First-principles data

When a substitutional Nb impurity at the Al site in α-aluminium trifluoride is calculated with HSE06, the Nb–F nearest-neighbour bond length for charge -1 is 2.12 angstrom and the distance of the Nb atom from the lattice site, charge -1 is 0.00 angstrom.